| Compound | System | Theory | Remark | Reacting Hf-O distance at the transition state, shortest of 4 [Å] | Largest of 4 reacting Hf–O interatomic distances at the saddle point [Å] |
|---|---|---|---|---|---|
| amorphous HfO2 with 6.7 OH per 100 Å² of surface | reaction Hf(NO3)4 → Hf(NO3)3* + NO3* at a full inhibitor layer of (dimethylamino)trimethylsilane (bound by SiMe3(NMe2) + H* → SiC3H9* + C2H7N; 2.5 per nm²), less one molecule per cell,, 1.19 nm² surface unit cell | r2SCAN+rVV10 | one patch of a glass that a learned potential made | 2.24 | 3.04 |